Calculated properties

(0001) graphite surface, one impact of a neutral 48 eV Ar atom, incident along the normal, aimed at a point 0.1 Å from the highest C atom, on a line that passes 0.10 Å from C at the top and 1.36 Å from C at the top, slab at 0 K, depths below the host's highest atom, negative above it | r2SCAN molecular dynamics (remark: one trajectory, not a mean) | Ek(projectile) at t = 39.2 fs: 0.74 eV | Ek(projectile) at t = 75 fs: 2.78 eV | Ek(projectile) at t = 88.9 fs: 4.68 eV | Ek(projectile) at t = 102.8 fs: 5.37 eV | Ek(projectile) at t = 128.6 fs: 5.73 eV | Ek(projectile) at t = 140.9 fs: 5.72 eV
bare (100) face of W, one impact of a neutral 8 eV He atom, incident along the normal, on a line that passes 0.19 Å from W 1.5 Å below the top and 0.21 Å from W 4.7 Å below the top, slab at 0 K, depths below the host's highest atom, negative above it | r2SCAN molecular dynamics (remark: one trajectory, not a mean) | Ek(projectile) at t = 22.7 fs: 2.43 eV | Ek(projectile) at t = 27.7 fs: 4.64 eV | Ek(projectile) at t = 31.8 fs: 5.90 eV | Ek(projectile) at t = 35.5 fs: 6.86 eV | Ek(projectile) at t = 42.5 fs: 7.31 eV | Ek(projectile) at t = 46 fs: 7.35 eV